monoclinic InGaZnO4 (space group P2/m), Zn-vacancy pair (Zn(Ga)–V(Ga)), ordered-cation model, N↑ − N↓ equivalent to 1 μB at q = -1 and 0 μB at q = -2 / HISS (remark: one charge is never the lowest (negative U); the spin is unsure; the pair isn't bound at some charges; such values missed their lab check) / ΔE_rel at q = -1, initial geometry q = -2 1.75 eV / S (q = -1, from the q = -2 geometry) 74 / effective harmonic phonon energy of the q = -1 potential energy curve in the -1/-2 configuration coordinate diagram 21 meV / ΔE_rel at q = -2, initial geometry q = -1 1.65 eV / S (q = -2, from the q = -1 geometry) 76 / effective harmonic phonon energy of the q = -2 potential energy curve in the -1/-2 configuration coordinate diagram 19 meV
reaction Ir(EtCp)(chd)* → Ir(cyclo[C(CHCH3)CHCHCHCH])(chd)* + H* on Ir(211) precovered with 7.7 NH per nm², 1.82 nm² cell, chd: 1,3-cyclohexadiene / optB88-vdW//rev-vdW-DF2 (remark: the same calculation in rev-vdW-DF2 missed its lab check on clean surfaces' barriers; it binds differently on the clean surface; the clean surface's value is doubtful) / change in transition-state energy from the clean surface, with both energies relative to the gas 3.70 eV
bare Rh(111), reaction ZnEt* → Zn* + Et* (further dissociation; following ZnEt2 → ZnEt* + Et*; the grafted Zn is bonded to three Rh of the surface), 0.99 nm² cell / r2SCAN+rVV10 (remark: not checked against measurements; r2SCAN+rVV10's magnetism here may be an artefact) / Ea 0.36 eV / backward reaction barrier 0.21 eV
w-AlN, Pd-on-Al substitution, charge +1, spin 1, about C3v symmetry, nucleus: Al with 4 N at 1.87 to 1.89 Å, 3.18 Å from the atom with the most spin, mean of 6 alike / DFT-HSE06 (remark: the isotropic part lacks core polarization) / smallest-magnitude principal value of the ²⁷Al hyperfine tensor 0.12 MHz / intermediate-magnitude principal component of A(²⁷Al) -1.95 MHz / ²⁷Al principal hyperfine constant Aii (largest in magnitude) -2.43 MHz
tetragonal Pt2Si (space group I4/mmm), suspended 0.46 nm diameter [110]-oriented nanowire, 6 atoms per unit cell, composition Pt4Si2 / DFT-r2SCAN (remark: partly reconstructed from the ideal cut) / average relaxation-induced bond strain with respect to the ideal as-cut geometry -1.1 % / maximum internuclear distance across the wire 3.6 Å
Si-terminated ZrSi2(021) with one Zr atom 4.3 Å below the surface replaced by H, axes c < a < b, H sits at the side of the vacancy, whose formation is included / RPBE on rescaled rev-vdW-DF2 geometries (remark: the same calculation in rev-vdW-DF2 missed its lab check on pure metals) / H-for-Zr substitution energy vs. ½ H2(g) and bulk Zr 4.56 eV / energy of the impurity at this site relative to the same kind of site 4.6 Å deep (negative means more stable here) 0.12 eV
cubic In3AlAs4 (space group P-43m), Pt-on-In substitution, ordered alloy / r2SCAN+rVV10 with HSE06 band edges / lowest stable defect charge state -1 e
Al6Re (space group Cmcm), 0.2 at.% excess Re / PBEsol + dilute-defect thermodynamics (remark: the same calculation in r2SCAN missed its lab check on diffusion in compounds; a lower path may exist) / effective Arrhenius activation energy at 300 °C for interstitial diffusion of Re along [010], defect formation included 2.48 eV
reactant complex of the gas-phase oxidative addition Ru(Me-amd)2(CO) + CH4 → RuH(Me-amd)2(CH3)(CO), singlet; Me-amd: N,N'-dimethylacetamidinate / PBE0-D3(BJ)//ωB97X-D3(BJ) (remark: not checked against measurements) / enthalpy at 298 K with respect to the infinitely separated reactants -20.1 kJ/mol
added V atom in a-W64B20N16, relaxed from the largest voids, site-averaged / RPBE on r2SCAN geometries (remark: not checked against measurements; a learned potential made the glass) / solution energy with respect to elemental bulk V -0.36 eV
C2H5 adsorbed on the Mo(110) surface with 2.3 preadsorbed acetylacetonate ligands per nm², 1.75 nm² cell, acac: acetylacetonate / r2SCAN+rVV10//rev-vdW-DF2 (remark: the same calculation in rev-vdW-DF2 missed its lab check on clean surfaces; the layer has a lower arrangement that the search missed; the clean surface's cell may differ in width) / adsorption energy difference from the bare surface (positive if weaker) 0.17 eV
Ba-substituted rocksalt SrO (1 Ba_Sr per 16-f.u. cell), stress-free, space group Im-3m / HSE06 on r2SCAN+rVV10 geometries (remark: not checked against measurements) / theoretical bandgap energy 4.57 eV
standard-density a-SiO2 network prepared by the bond-switch technique, reaction Si-O + HBr → Si-Br + H-O of one molecule with one Si-O bond, initial state with the molecule next to one 1.62 Å bond chosen for a low-lying TS, where the attacked Si has 4 O neighbors and the leaving O has 2 Si, at 122° to that bond / r2SCAN+rVV10 (remark: the glass is a bond-switching model) / Si–O distance (attacked atom to leaving atom) 1.64 Å / distance between the attacked Si and the Br of the molecule 3.56 Å / distance of the transferred hydrogen atom from the molecule's bromine atom 1.44 Å / d(O_leaving–H_transferred) 1.83 Å
rocksalt MgO, Rh-on-Mg substitution, charge 0, spin 1/2, about D4h symmetry, nucleus: O with 5 Mg at 1.98 to 2.09 Å and 1 Rh at 2.28 Å, 2.28 Å from the atom with the most spin, mean of 2 alike / r2SCAN on HSE06 geometries (remark: in a test radical the isotropic part was over 25% off the all-electron value) / ¹⁷O isotropic hyperfine coupling constant -85.2 MHz / axial component of the ¹⁷O hyperfine tensor, (A∥ − A_iso)/2 -15.9 MHz
amorphous In-Ga oxide (In:Ga = 1:5), 11 O atoms (those within 4 Å of the defect) at interstitial H (charge -1; as H on metal; nearest metals Ga at 1.7 Å, Ga at 1.8 Å, Ga at 2.7 Å, Ga at 3.2 Å and Ga at 3.2 Å) / DFT-r2SCAN (remark: not checked against measurements; a learned potential made the glass; usually not the lowest form at this charge; without the cell's charged background, about 0.2 eV higher per unit of positive charge) / average O 1s XPS binding-energy shift (initial-state approximation, referenced to the same atoms without the defect) -0.20 eV
HfSiO4 (space group I41/amd), Y on Hf's site next to Y on Hf's site, in its lowest form at each charge / HSEsol (remark: not checked against measurements) / Ω_rel for q = -1 with EF at the valence-band maximum 17.5 Å³ / ΔV_rel (q = -1, EF = EC) 13.9 Å³
4H-SiC (space group P63mc), Al on Si's site next to O on C's site, 4H polytype, charge 0, spin 1/2, on the hexagonal site of C and the quasi-cubic site of Si, about C1 symmetry, nucleus: O with 2 Si at 1.77 to 1.78 Å and 1 Al at 1.94 Å, part of the defect, 2.58 Å from the atom with the most spin / DFT-HSE06 / ¹⁷O HFC principal value Aii (lowest in magnitude) -160 MHz / ¹⁷O principal hyperfine coupling constant (middle by magnitude) -160 MHz / largest-magnitude principal value of the ¹⁷O hyperfine tensor -187 MHz / core-polarization contribution to the ¹⁷O isotropic hyperfine coupling constant 4.49 MHz
the transition state of the gas-phase abstraction W(CH3)6 + OH → W(CH2)(CH3)5 + H2O, doublet path / ωB97X-D3(BJ) / breaking carbon–hydrogen bond distance 1.16 Å / order of the breaking carbon-hydrogen bond from Mayer analysis 0.77 / r_O–H (forming bond) 1.53 Å / Mayer bond order (MBO) of the O–H bond being formed 0.21
hydrogen-terminated Si(001)-2×1 surface, reaction GeH3(g) + H* → GeH4(g) (abstraction by a radical) at a surface Ge atom next to Si, 2.36 nm² supercell / HSE06-D3(BJ)//r2SCAN+rVV10 (remark: not checked against measurements) / energy change on reactant adsorption (adsorbed minus separated) -0.33 eV / ΔE from infinitely separated reactants to infinitely separated products -0.55 eV / ΔE_rxn from separated reactants to products still adsorbed on the surface -0.81 eV / desorption energy of the gas-phase product 0.25 eV
amorphous multicomponent oxide with In, Ga and Zn cations in a mole ratio of 1:1:2, O atom (bonded to 1 In, 1 Ga and 1 Zn at 1.83 to 2.11 Å), defect-free, melt-quenched sample 8 / LAK on r2SCAN geometries (remark: such values missed their lab check; a learned potential made the glass) / ¹⁷O QCC (C_Q) -4.46 MHz
CoCp(CO)2 adsorbed on amorphous HfO2 with 6.7 F per nm², molecular adsorption, coverage 0.84 nm⁻² / r2SCAN+rVV10 (remark: not checked against measurements; one small patch, and a learned potential made the glass; the surface is metastable, as it has a lower form) / Ead (negative values indicate attraction to the surface) -1.32 eV
oxygen vacancy (V_O) in the vicinity of the β-Ga2O3(-201)/amorphous SiO2 interface, z = 4.2 Å into a-SiO2 (z = 0 at interface 2), bonding neighbors: 2 Si / DFT-HSE06 (remark: one site in one model; this method missed its lab check) / Hubbard U of the defect level, U_eff, with q = +1 as the middle charge state 0.20 eV
step in which adsorbed CH2CHCH and adsorbed O react to give adsorbed CH2CHC and adsorbed OH on Pt(111) / RPBE//rev-vdW-DF2 / E_act vs. separately adsorbed reactants 1.40 eV
one Pb adatom on free-standing monolayer h-BN with a four-atom hole (one N and its three neighbours) whose 6 rim atoms are replaced by O / RPBE on r2SCAN+rVV10 geometries (remark: the same calculation in r2SCAN+rVV10 missed its lab check) / E_sheet + E_free atom − E_sheet+atom at the most stable site 0.06 eV / relative energy of the permeation transition state (reference: isolated atom) 1.54 eV / most favorable site energy, adatom on the perfect sheet as reference -0.04 eV / saddle-point energy for permeation through the sheet, relative to an adatom on the pristine sheet 1.55 eV